Calculations on Sn2Cu2Ag(100) surface (C2/m) (3.9 Å film) with GGA-PBEsol yield an E_vac − EF of 4.22 eV.
Calculations on RhRu(11-20) surface (R-3m) (8.1 Å film) with r²SCAN yield an E_vac − EF of 4.29 eV.